{"formula": "orthorhombic ordered Ga0.5Al0.5N", "sg": "Pna2_1, no. 33", "case": "(010) facet, film thickness 15.7 Å", "xc": "HSE06 hybrid DFT", "E_vac − E_CBM [eV]": 2.72}
{"formula": "monoclinic ordered PbS0.5Te0.5", "sg": "C2/m, no. 12", "case": "(001) facet, film thickness 21.5 Å", "xc": "HSE06 hybrid DFT", "E_vac − E_CBM [eV]": 3.39}
{"formula": "tetragonal lithium hexafluoroplatinate(IV) (Li2PtF6)", "sg": "P4_2/mnm, no. 136", "case": "(100) facet, film thickness 4.6 Å", "xc": "HSE06 hybrid DFT", "E_vac − E_CBM [eV]": 6.91}
{"formula": "orthorhombic mercuric selenide (HgSe)", "sg": "Pmmn, no. 59", "case": "(001) facet, film thickness 6.4 Å", "xc": "HSE06 hybrid DFT", "E_vac − E_CBM [eV]": 4.21}
{"formula": "rhombohedral Zn3BeS2Se2", "sg": "R3m, no. 160", "case": "(11-20) facet, film thickness 3.8 Å", "xc": "r2SCAN meta-GGA", "E_vac − E_CBM [eV]": 2.87}
{"formula": "monoclinic HfSn2S6 (hafnium tin sulfide)", "sg": "C2/m, no. 12", "case": "2D sheet, 2-layer-thick film", "xc": "HSE06@PBE", "E_vac − E_CBM [eV]": 5.32}
{"formula": "rhombohedral hafnium disulphide (HfS2)", "sg": "R-3m, no. 166", "case": "2D sheet, 1L nanosheet", "xc": "r2SCAN+rVV10", "E_vac − E_CBM [eV]": 5.06}
{"formula": "monoclinic AgZnGaSe3 (silver zinc gallium selenide)", "sg": "Cm, no. 8", "case": "(010) facet, film thickness 4.0 Å", "xc": "HSE06 hybrid DFT", "E_vac − E_CBM [eV]": 3.29}
{"formula": "trigonal WAlN2 (tungsten aluminum nitride)", "sg": "P3m1, no. 156", "case": "(11-20) facet, film thickness 4.5 Å", "xc": "optB88-vdW", "E_vac − E_CBM [eV]": 3.71}
{"formula": "monoclinic USb2O6", "sg": "C2/m, no. 12", "case": "2D sheet, 2-layer-thick film", "xc": "r2SCAN+D3(BJ)", "E_vac − E_CBM [eV]": 4.32}
{"formula": "monoclinic La2NiTiO6 (lanthanum nickel titanium oxide)", "sg": "P2_1/c, no. 14", "case": "(010) facet, film thickness 5.5 Å", "xc": "WC", "E_vac − E_CBM [eV]": 3.69}
{"formula": "rhombohedral LaH2Cl", "sg": "R-3m, no. 166", "case": "2D sheet, 2-layer-thick film", "xc": "rVV10", "E_vac − E_CBM [eV]": 4.11}